Calculations on Pd$_\text{i}$ in fluorite CaF$_2$ with DD-RSH-CAM (remark: a lower state may be missing; less sure for a partly filled d or f shell; the carriers may be the host's own; a charge may not be stable; the host's gap may be too wide; this method missed its lab check) yield a (4+/3+) charge transition level above the VBM of 2.14 eV, a (4+/3+) charge transition level below the CBM of 11.20 eV, a (3+/2+) charge transition level above the VBM of 3.04 eV and a (3+/2+) charge transition level below the CBM of 10.30 eV.

Calculations on an O atom (bonded to 1 In and 2 Zn; to 3 In and 1 Zn without the defect; 3.70 Å from the defect) at an O vacancy (charge +2; the missing O was bonded to 1 In and 3 Zn; nearest metals Zn at 1.9 Å, Zn at 2.3 Å, Zn at 2.4 Å, In at 2.5 Å and In at 3.3 Å) in amorphous indium zinc oxide with an atomic In:Zn ratio of 2:1 with HSE06 on r2SCAN geometries (remark: such values missed their lab check; a learned potential made the glass) yield a C_Q(¹⁷O) of 4.97 MHz.

Calculations on an O atom (bonded to 3 In and 1 Ga; 3.73 Å from the defect) at an O vacancy (charge +2; the missing O was bonded to 1 In and 2 Ga; nearest metals Ga at 2.1 Å, In at 2.2 Å, Ga at 2.6 Å, Ga at 2.8 Å and In at 3.6 Å) in amorphous indium gallium oxide with an atomic In:Ga ratio of 2:1 with r2SCAN (remark: such values missed their lab check; a learned potential made the glass; includes a lasting rearrangement of the glass) yield a C_Q(¹⁷O) of 2.19 MHz and an electric field gradient asymmetry parameter of 0.81.

With LAK on r2SCAN geometries, we obtain for Si-doped BAs (F-43m, 3.12% of B sites substituted, 1.1×10²¹ cm⁻³) (periodic dopants in charge state q = 0, undoped lattice parameters from r2SCAN, w/o SOC) (remark: not checked against measurements) a VBM energy of the doped crystal relative to the pristine VBM, after alignment at the host cores of -0.048 eV, an unfolded weight at the valence band edge E$_v$ of 99 %, a Si contribution to the valence band maximum of 1.2 %, a doping-induced conduction band edge shift (aligned at the host cores) of -0.120 eV, a CBM spectral weight of 99 % and a Si share of the CB edge of 4.4 %.

Calculations on Ge on Al's site next to Mg on Al's site in α-Al2O3 [R-3c] (charge +1, spin 1/2, about C1 symmetry, nucleus: O with 4 Al at 1.84 to 2.06 Å, 2.73 Å from the atom with the most spin) with PBEsol on HSE06 geometries (remark: HSE06, which gave the structure, may spread the hole too far) yield an isotropic ¹⁷O HFCC of -1.11 MHz, an electron–nuclear dipolar coupling constant T for ¹⁷O (A∥ = A$_{iso}$ + 2T) of -8.69 MHz, a ¹⁷O quadrupole coupling constant of 2.10 MHz and a spin density integrated over the atom's Voronoi cell of 0.052 electrons.

With r2SCAN molecular dynamics, we obtain for the recoil ejection of Al2Cl6 from the surface of Cl/Al(111) at a coverage of 14.5 atoms/nm² (kick along the outward normal to the group Al2Cl6 as a whole, which has 1 Al-Cl bond to the surface and whose Al lies 1.21 Å below the highest atom, 0.83 nm² cell at 0 K, one trajectory after a recoil of 4.544 eV, the departing fragment being the kicked atoms with any ligands that hung on them, less any that have broken away) (remark: the fragment may still share charge with the slab where its flight was stopped) a rise of the departing fragment at 268.88 fs of 3.54 angstrom, a rise of the departing fragment at 315.63 fs of 4.01 angstrom and a rise of the departing fragment at 366.27 fs of 4.51 angstrom.

Calculations on the etch step (*Si)(*SiH)2SiH + H2O2(g) → (*SiH)2SiH(OH) + *Si(OH) (H2O2 breaking the Si-Si back bond) on (110) surface of silicon with every outermost atom terminated by a single hydrogen atom (lateral cell size: 1.25 nm²) with r2SCAN+rVV10 (remark: not checked against measurements) yield an E$_{rxn}$ (product minus isolated reactants) of -4.44 eV.

With rev-vdW-DF2, we obtain for the band of the Si-O stretch of O bonded to Ir and Si (mixed with the rock of CH2 bonded to two C; 2 modes per cell) at the reacting site after the step O-H* + Ir(EtCp)(cod) → O-Ir(cod)* + EtCpH (cod = 1,5-cyclooctadiene) on low-cristobalite SiO$_2$(101) (single-silanol coverage: 4.9 nm⁻²) (slab model with a cell area of 1.6 nm²) (remark: not checked against measurements; the product may have lower forms) an IR intensity per cell with the field normal to the surface of 170 km/mol.

Calculations on outward diffusion of F at the Si-terminated ZrSi2(021) surface (axes c < a < b, the most weakly bound atom of an adsorbed layer of 4.9 F atoms/nm² (3 per cell), with the others left on the surface, from its most stable site 2.58 to 5.16 Å deep to that up to 2.58 Å deep) with BEEF-vdW on rescaled rev-vdW-DF2 geometries (remark: not checked against measurements; the saddle leads to a state with another adatom moved) yield an E$_a$ (overall, without ZPE) of 0.45 eV.

Calculations on a lattice N atom given an initial recoil energy in BN [F$\bar{4}$3m] (PKA bonded to 4 B, 184-atom supercell, T = 0 K, recoil about 3° off [100] and 52° from the direction to a bonded neighbor, impact parameter 0.2 Å with the N atom 3.6 Å ahead) with r2SCAN molecular dynamics yield a maximum excursion d$_{max}$ of the primary knock-on atom (PKA) following a recoil of 11.9 eV of 0.95 angstrom, a maximum excursion d$_{max}$ of the primary knock-on atom (PKA) following a recoil of 17.2 eV of 1.24 angstrom, a maximum excursion d$_{max}$ of the primary knock-on atom (PKA) following a recoil of 20.6 eV of 1.48 angstrom, a maximum excursion d$_{max}$ of the primary knock-on atom (PKA) following a recoil of 24.8 eV of 1.88 angstrom, a maximum excursion d$_{max}$ of the primary knock-on atom (PKA) following a recoil of 27.1 eV of 2.10 angstrom and a maximum excursion d$_{max}$ of the primary knock-on atom (PKA) following a recoil of 29.7 eV of 3.25 angstrom.

With HSE06, we obtain for the (V$_\text{Zn}$ + S$_\text{O}$) complex in wurtzite ZnO [P6$_3$mc] (charge +1, spin 1/2, about C1 symmetry, nucleus: Zn with 4 O at 1.94 to 1.98 Å, 3.57 Å from the atom with the most spin) a spin density integrated over the atom's Voronoi cell of 0.005 electrons, an atomic s spin population ρ$_s$ (PAW sphere) of -0.002 electrons and a d contribution to the site's PAW-sphere spin magnetisation of 0.006 electrons.

With LC-ωPBE-D3(BJ)/SMD//B3LYP-D4 with no outer waters, we obtain for the solution-phase equilibrium C$_6$H$_8$N$_3$O$_2$⁻ + [Co(H$_2$O)$_6$]²⁺ ⇌ [Co(C$_6$H$_8$N$_3$O$_2$)(H$_2$O)$_3$]⁺ + 3 H$_2$O (solvent: water) (ligand, in any protonation state: L-histidinate) (remark: the same calculation in ωB97M-V/SMD missed its lab check; the method's mean absolute error on like measurements is 10.4 log units) a log₁₀ K$_{bind}$ (25 °C) of 22.6.